DFT results

[PBEsol+DMFT at 600 K] Mg3MnS4 [Pm-3m], double counting: following, kelvin: 600: magnetic-ion contribution to the states at the poorer edge of that gap = 1 %
[PBEsol+DMFT at 600 K] orthorhombic FeThS3 [Cmcm, orthorhombic], double counting: following, kelvin: 600: magnetic-ion contribution to the states at the poorer edge of that gap = 28 %
[PBEsol+DMFT at 600 K] tetragonal Sr2CoO3Cl [P4/nmm, tetragonal]: magnetic-ion contribution to the states at the poorer edge of that gap = 74 %
[PBEsol+DMFT at 600 K] rhombohedral FeVO3 [R3c, rhombohedral], double counting: following, kelvin: 600: magnetic-ion contribution to the states at the poorer edge of that gap = 70 %
[PBEsol+DMFT at 600 K] orthorhombic Sr4Fe4O11 [Cmmm, orthorhombic], double counting: following, kelvin: 600: magnetic-ion contribution to the states at the poorer edge of that gap = 24 %
[PBEsol+DMFT at 600 K] triclinic Mn4O7 [P-1, triclinic], double counting: following, kelvin: 600: magnetic-ion contribution to the states at the poorer edge of that gap = 38 %
[PBEsol+DMFT at 600 K] hexagonal HgCr2Se4 [P63mc, hexagonal], double counting: following, kelvin: 600: magnetic-ion contribution to the states at the poorer edge of that gap = 34 %
[PBEsol+DMFT at 600 K] cubic Ba2NiWO6 [Fm-3m, cubic]: magnetic-ion contribution to the states at the poorer edge of that gap = 0.0 %
[PBEsol+DMFT at 600 K] orthorhombic KY2NiO5 [Pnma, orthorhombic], double counting: following, kelvin: 600: magnetic-ion contribution to the states at the poorer edge of that gap = 41 %
[PBEsol+DMFT at 600 K] Ca2FeTeCl4 [P-3m1], double counting: following, kelvin: 600: magnetic-ion contribution to the states at the poorer edge of that gap = 0.0 %
[PBEsol+DMFT at 600 K] monoclinic Sr2CoRuO6 [C2/m, monoclinic], double counting: following, kelvin: 600: magnetic-ion contribution to the states at the poorer edge of that gap = 7 %
[PBEsol+DMFT at 600 K] trigonal LiMnRuBr6 [P312, trigonal]: magnetic-ion contribution to the states at the poorer edge of that gap = 77 %
[PBEsol+DMFT at 600 K] triclinic Li2FeO3 [P-1, triclinic]: magnetic-ion contribution to the states at the poorer edge of that gap = 40 %
[PBEsol+DMFT at 600 K] orthorhombic Li2FeTe2 [Ibam, orthorhombic], double counting: following, kelvin: 600: magnetic-ion contribution to the states at the poorer edge of that gap = 68 %
[PBEsol+DMFT at 600 K] cubic Ba2CoWO6 [Fm-3m, cubic]: magnetic-ion contribution to the states at the poorer edge of that gap = 4 %
[PBEsol+DMFT at 600 K] rhombohedral La2CoMnO6 [R-3, rhombohedral]: magnetic-ion contribution to the states at the poorer edge of that gap = 11 %